First-principles data

Crystal & Symmetry & Method & Result \\
\hline
triclinic Cr2RuSe4 & P-1, no. 2 & DFT-r2SCAN & mean-field transition temperature TMF 1070 K; Weiss temperature -928 K; spin-wave bandwidth 345 meV; maximum magnon propagation speed 70 km s⁻¹ \\
monoclinic In2ClF & P2_1/m, no. 11 & r²SCAN+rVV10 & hole mass 9° off the bc-plane normal 0.28 m_0; effective mass of holes at 9° to the c-axis 0.39 m_0; b-axis hole mass mh,b 0.68 m_0 \\
cubic Y3Fe4Si4 & I-43m, no. 217 & DFT-r2SCAN & mean Fe spin moment together with the spin it induces in its surroundings 1.85 Bohr magnetons \\
tetragonal NpCuAs2 & P4/nmm, no. 129 & DFT-r2SCAN & ħω_p 3.38 eV; √⟨v_F²⟩ 4.91 ×10⁵ m/s; product of resistivity and mean free path 23.3 ×10⁻¹⁶ Ω m²; minimum plasma energy ħω_p 0.79 eV; highest plasma frequency ωp in any direction 4.10 eV; product of bulk resistivity and mean free path (ρ0λ) along the optimal axis 15.9 ×10⁻¹⁶ Ω m² \\